Simulation summary

Task: estimate the PET-MAD-S 1.6 (machine-learned potential) result for a sheet of InGaS2 (+1% biaxial strain in its plane).
Answer: elastic strain energy 1.749 meV atom⁻¹ and average in-plane stress (tensile positive) 0.908 N/m

Task: estimate the WC result for In (I-43d).
Answer: calculated energy gap 0.00 eV
Experimentally, In (phase not stated) has a band gap of 0 eV (a metal, no gap).

Q: What does PBE give for Al4P2AsSb (Pmm2) (+1.5% uniaxial strain along [001])?
A: The elastic strain energy is 1.250 meV atom⁻¹ and the tension-positive uniaxial stress is 1.145 GPa.

Q: What does PBEsol give for rhombohedral indium gallium zinc oxide (R3m) (-1.5% uniaxial deformation along [0001])?
A: The elastic strain energy is 1.555 meV atom⁻¹ and the tension-positive uniaxial stress is -2.657 GPa.

Q: What does PBE give for trigonal Mo$_{2}$W$_{2}$S$_{3}$Se$_{5}$ (P3m1)?
A: The calculated energy gap is 0.56 eV.

Q: What does r2SCAN give for W3MoSe2Te6 (Pm) (+1% biaxial strain in the (001) plane)?
A: The electronic DOS in a window of about ±0.4 eV centered on the Fermi energy is 0.257 states/eV per atom.

Task: estimate the PET-MAD-S 1.6 (machine-learned potential) result for Cu2GePSb (P4mm) (remark: without LO-TO splitting).
Answer: highest phonon wavenumber at q = 0 (without LO–TO splitting) 241 1/cm

Q: What does PBEsol give for monoclinic Si$_{5}$GeSb$_{8}$ (Pm) (+2% uniaxial deformation along [100])?
A: The mean atomic volume is 31.8 Å3/atom.